{"compound": "YZr3O(111) surface", "space_group": "Pm-3m", "method": "r2SCAN", "surface energy [J m⁻²]": 1.3}
{"compound": "Bi2Ru2O7 pyrochlore", "method": "r2SCAN", "largest atomic magnetic moment [μB]": 0.97, "magnetic polarization J [T]": 0.00, "magnitude of the spin polarisation of the Fermi-level density of states [%]": 0.00, "energy advantage of parallel spin alignment over the best alternative arrangement [meV per magnetic atom]": -79}